Computed values

When Pb1 Rh1 Ta1 [F-43m] is calculated with PBEsol, the second-order elastic constant C44 is 60.79 GPa, the polycrystalline Poisson's ratio ν (Hill average) is 0.342, the polycrystalline P-wave velocity is 4.268 km s⁻¹, the transverse acoustic velocity v_T in polycrystalline form is 2.092 km s⁻¹ and the Debye temperature Θ_D from the average sound velocity is 258.2 K. When Ca1 N1 Sn1 Y2 [P4/mmm] is calculated with LDA, the formation energy is -1.29 eV per atom. We ran PBEsol on N1 V1 W1 [Imma] and found that its bulk resistivity at room temperature is 31.1 μΩ·cm. When Fe2 Mn1 Si1 [Fm-3m] (+2.4% shear, axes [110] and [001]) is calculated with HSE06, the theoretical bandgap is 0.00 eV.